Simulation summary

Within r2SCAN+U+rVV10, RbCoCl4 (space group No. 15) is found to have a mass per unit volume of 3.23 g/cm^3. Within r2SCAN meta-GGA, Sr2BiTaO6 (space group No. 87) is found to have a mass per unit volume of 7.42 g/cm^3, an energy above the lowest-energy combination of other phases of 67 meV per atom and an energy of cohesion of 5.82 eV/atom.